Computed values

r2SCAN predicts that W substituting for Ir at the Σ5 (310)[001] symmetric tilt grain boundary in CsCl-type IrAl (substituting on the most compressed Ir site, one solute atom per 0.85 nm²) (remark: not checked against measurements) has a segregation energy from a substitutional site in bulk IrAl (negative if bound) of 0.72 eV.